Crystal & System & Theory & Remark & log₁₀ of the net reaction rate per surface site (s⁻¹) at 250 °C, side reactions ignored & log₁₀ of the net reaction rate per surface site (s⁻¹) at 400 °C, side reactions ignored & log₁₀ of the net reaction rate per surface site (s⁻¹) at 550 °C, side reactions ignored \\
\hline
amorphous Al$_2$O$_3$ with 7.2 OH/nm² & reaction O-H* + MoO2Cl2 → O-MoO2Cl* + HCl at a full inhibitor layer of butylphosphonic acid (bound by BuPO3H2 + OH* → PC4H10O3* + H2O; 5.4 per nm²), in-plane cell area 1.11 nm², pressure of the gas 10 Pa & transition-state theory on optB88-vdW//r2SCAN+rVV10 & not checked against measurements; from a constrained structure, not a true saddle; one patch of a glass that a learned potential made; the final products' energy is unknown; the reference layer relaxed to a lower form; the slab has a lower form; with estimated vibrations & -52.7 & -41.0 & -33.5 \\